Computed values

Calculations on the (100) surface of BaMg5Pt2 (Immm, no. 71) (10.8 Å thick) with r2SCAN+SOC yield a work function of 3.30 eV. Calculations on the (001) surface of CuP2 (copper diphosphide) (P21/c, no. 14) (6.9 Å thick) with r2SCAN meta-GGA (remark: doubtful) yield a work function of 5.34 eV. Calculations on the (10-11) surface of Co2Al3 (R-3m) (9.4 Å film) with HSE06 hybrid DFT yield a work function of 4.21 eV. Calculations on a (100) slab of SrInP (thickness: approx. 7 Å, indexing: ordered cell, substitution: Ba for outermost Sr) with HSE06 hybrid DFT yield a work function of 3.26 eV. With r2SCAN+D3(BJ), we obtain for the (010) surface of CuSn2As3 (Cc, no. 9) (18.7 Å thick) a work function of 4.57 eV. Calculations on the (10-10) surface of Pt3Cu2 (P-3m1, no. 164) (4.7 Å thick) with r2SCAN meta-GGA yield a work function of 5.31 eV. Calculations on the (100) surface of WPtAu (P4/nmm, no. 129) (5.5 Å thick) with DFT (PBEsol) yield a work function of 5.08 eV. Calculations on the (100) surface of TiTa8 (I4/mmm, no. 139) (14.7 Å thick) with HSEsol yield a work function of 3.86 eV. Calculations on a (100) slab of Ir4Al (~9 Å thick ({310} of the parent cubic lattice), outermost Ir replaced by Cu) with vdW-DF yield a work function of 4.54 eV. With v2-sregTM, we obtain for the (001) surface of TaAlB (Cmcm) (6.2 Å film) a work function of 4.29 eV. Calculations on the (110) surface of Ti2TaFe (P4/mmm) (10.5 Å film) with BEEF-vdW yield a work function of 4.44 eV. With DFT (PBEsol), we obtain for the (10-10) surface of BaIrO3 (P63mc) (19.8 Å film) a work function of 2.89 eV. With DFT (PBEsol), we obtain for the (110) surface of RhPt2Al3 (P4/mmm) (4.1 Å film) a work function of 4.98 eV. With MS-PBEl, we obtain for a (001) slab of Ti2Co (film thickness ~10 Å, {100}-oriented with respect to the parent cubic axes) (remark: doubtful) a work function of 3.72 eV. Calculations on Bi at the Nb position (site 3 of 3) in a sheet of Nb3ReSe8 (1 out of 9) with TM (remark: doubtful) yield a work function of 5.33 eV. With DFT (PBEsol), we obtain for the (010) surface of BaRu2Ge2 (Fddd) (13.1 Å film) a work function of 3.92 eV.